Simulation summary

MnS4Zr2 (space group #8) was studied in HSE06 hybrid DFT, where its computed bandgap equals 0.00 eV.
CeHf2MoO8 (space group #65) was studied in HSE06 hybrid DFT, where its computed bandgap equals 1.70 eV.
MnNa3S6Ti2 (space group #2) was studied in r2SCAN meta-GGA, where its computed bandgap equals 0.45 eV.
Within HSE06 hybrid DFT, C5H11N2O5P (space group #2) is found to have a computed bandgap of 4.54 eV.